compound  space group  system  theory  net unpaired spin on all fluorine atoms combined [electrons]  net unpaired spin on all hafnium atoms combined [electrons]  net unpaired spin on all oxygen atoms combined [electrons]  net unpaired spin on all tungsten atoms combined [electrons]  net unpaired spin on all zirconium atoms combined [electrons]
HfZrO4 (HZO)  Pc, No. 7  complex of substitutional tungsten on the hafnium site and substitutional fluorine on the oxygen site, polar orthorhombic phase, Hf and Zr in alternate (001) planes, charge +1, spin 1, on the O site with 2 Hf and 1 Zr at a mean 2.11 Å, about C1 symmetry  HSE06 hybrid DFT  0.06  0.02  0.36  1.53  0.04